First-principles data

PET-OMat-S (machine-learned potential) gives the (0001) facet of Fe2PtNi9 (P-3m1) (12.4 Å film) an E_surf of 2.20 J/m^2.
PBE gives the (10-10) surface of HfZr (R-3m) (6.3 Å film) an E_surf of 1.75 J/m^2.
LDA predicts that the (11-20) facet of Sn3CGe2 (P3m1) (6.1 Å film) (remark: doubtful: it includes the strain energy of another functional's geometry) has an E_surf of 0.57 J/m^2.
PBE gives the (100) surface of RuCS (Pmn21) (4.3 Å film) an E_surf of 0.93 J/m^2.
SevenNet-l3i5 (machine-learned potential) gives the (110) facet of CoNiSi2 (Pmm2) (8.6 Å film) an E_surf of 0.99 J/m^2.
SevenNet-l3i5 (machine-learned potential) gives the (010) facet of ordered Hf0.5Zr0.5O2 (Pc) (10.1 Å film) an E_surf of 1.60 J/m^2.
PBEsol gives the (11-20) surface of Si2CGe (R3m) (5.3 Å film) an E_surf of 1.30 J/m^2.
PBE gives the (001) facet of Ti2VC3 (Immm) (18.0 Å film) (remark: doubtful: it includes the strain energy of another functional's geometry) an E_surf of 3.41 J/m^2.